Calculated properties

formula & space group & system & functional & remark & result \\
\hline
CaGaTaO$_5$ & C2/c & p-type conduction & HSE06 + spin-orbit coupling & - & maximum PF/τ at 300 K 14 ×10¹⁰ W/(m K² s); maximum PF/τ at 600 K 27 ×10¹⁰ W/(m K² s); maximum PF/τ at 900 K 32 ×10¹⁰ W/(m K² s) \\
C$_6$H$_4$CuN$_5$ & P-1 & p-type conduction & HSE06 + spin-orbit coupling & The holes are so heavy that they may hop rather than move in bands, which the calculation assumes & maximum PF/τ at 300 K 6.2 ×10¹⁰ W/(m K² s); maximum PF/τ at 600 K 9.2 ×10¹⁰ W/(m K² s); maximum PF/τ at 900 K 9.0 ×10¹⁰ W/(m K² s) \\
CaAgBi & P63mc & holes & r2SCAN + spin-orbit coupling & The undoped crystal's own electrons and holes change the coefficient by 10 μV/K or more up to 10²⁰ per cm³ at 300 K, up to 10²⁰ at 600 K and up to 10²⁰ at 900 K, and the second set's often at heavier doping and lower temperature too. Those values, of which some even have their sign reversed, hang on the overlap, and on giving electrons and holes the same relaxation time. r2SCAN can close a real gap. HSE06 gives these bands no gap & maximum PF/τ at 300 K 0.77 ×10¹⁰ W/(m K² s); maximum PF/τ at 600 K 2.9 ×10¹⁰ W/(m K² s); maximum PF/τ at 900 K 6.7 ×10¹⁰ W/(m K² s) \\
BaAg2S2 & P-3m1 & holes & r2SCAN + spin-orbit coupling & - & peak relaxation-time-normalized power factor at 300 K with S at least 100 μV K⁻¹ in absolute value 18 ×10¹⁰ W/(m K² s) \\
YMoN$_3$ & P2$_1$/m & p-type conduction & r2SCAN + spin-orbit coupling & - & maximum PF/τ at 300 K 20 ×10¹⁰ W/(m K² s); maximum PF/τ at 600 K 45 ×10¹⁰ W/(m K² s); maximum PF/τ at 900 K 59 ×10¹⁰ W/(m K² s) \\
r-BS & R-3m & holes & HSE06 + spin-orbit coupling & - & maximum PF/τ at 300 K 5.8 ×10¹⁰ W/(m K² s); maximum PF/τ at 600 K 15 ×10¹⁰ W/(m K² s); maximum PF/τ at 900 K 26 ×10¹⁰ W/(m K² s) \\
Ba2OTe & P4/nmm & electrons & HSE06 + spin-orbit coupling & - & maximum PF/τ at 300 K 3.1 ×10¹⁰ W/(m K² s); maximum PF/τ at 600 K 8.3 ×10¹⁰ W/(m K² s); maximum PF/τ at 900 K 14 ×10¹⁰ W/(m K² s) \\
GaSe$_2$ & P-1 & conduction electrons & r2SCAN + spin-orbit coupling & The undoped crystal's own electrons and holes change the coefficient by 10 μV/K or more up to 10¹⁸ per cm³ at 900 K, and the second set's often at heavier doping and lower temperature too. Those values hang on the gap, and on giving electrons and holes the same relaxation time. r2SCAN usually makes a gap too narrow. HSE06 gives these bands a gap of 1.34 eV & peak relaxation-time-normalized power factor at 300 K with S at least 100 μV K⁻¹ in absolute value 3.5 ×10¹⁰ W/(m K² s); peak relaxation-time-normalized power factor at 600 K with S at least 100 μV K⁻¹ in absolute value 17 ×10¹⁰ W/(m K² s); peak relaxation-time-normalized power factor at 900 K with S at least 100 μV K⁻¹ in absolute value 40 ×10¹⁰ W/(m K² s) \\